Computed values

Task: estimate the r2SCAN result for K3Mn(CO3)As [P21].
Answer: net magnetic moment 0.0 μB per atom

Q: What does r2SCAN give for LiMgVO4 [I-4]?
A: The net magnetic moment is 0.0 μB per atom.

Task: estimate the HSE06 result for BaCdAsF [P4/nmm].
Answer: net magnetic moment 0.0 μB per atom

Task: estimate the r2SCAN result for LiY2NiO6 [P21/c].
Answer: net magnetic moment 0.1 μB per atom

Q: What does r2SCAN+rVV10 give for Cs4Co2Fe2O9 [C2]?
A: The net magnetic moment is 0.0 μB per atom.

Q: What does PBE give for ZrCo2Si5 [Cmmm]?
A: The net magnetic moment is 0.1 μB per atom.

Q: What does r2SCAN give for RhBi2 [Pa-3]?
A: The net magnetic moment is 0.0 μB per atom.

Q: What does r2SCAN+U give for Sr2CrRuO6 [I4/m]?
A: The net magnetic moment is 0.0 μB per atom.

Q: What does r2SCAN give for Y3Cu3Sb4 [I-43d]?
A: The net magnetic moment is 0.0 μB per atom.

Q: What does r2SCAN+D4 give for C2S4F2 [P-1]?
A: The net magnetic moment is 0.0 μB per atom.

Q: What does r2SCAN+D3 give for (S2IF2)(BF4) [P1]?
A: The net magnetic moment is 0.0 μB per atom.

Q: What does rev-vdW-DF2 give for SiBrF3 [R3m]?
A: The net magnetic moment is 0.0 μB per atom.